Computed values

* diamond cubic Si (Fd-3m), B on Si's site next to interstitial Fe, charge +1, spin 2, about Cs symmetry, nucleus: Si with 1 B at 2.14 Å, 3 Si at 2.37 to 2.45 Å and 1 Fe at 2.64 Å, 2.64 Å from the atom with the most spin: hybrid DFT (HSE06) (remark: the isotropic part lacks core polarization) isotropic ²⁹Si hyperfine coupling a -5.02 MHz, axial ²⁹Si hyperfine coupling b (A∥ = a + 2b) -0.80 MHz
* 4H-silicon carbide (P6_3mc, hexagonal), substitutional magnesium impurity at the silicon site paired with hydrogen at an interstitial site, 4H polytype, charge +1, spin 1, on the quasi-cubic site of Si, about Cs symmetry, nucleus: Si with 4 C at 1.85 to 1.90 Å, 3.74 Å from the atom with the most spin: PBEsol on HSE06 geometries (remark: the isotropic part lacks core polarization) isotropic ²⁹Si hyperfine coupling a 6.39 MHz, axial ²⁹Si hyperfine coupling b (A∥ = a + 2b) 0.16 MHz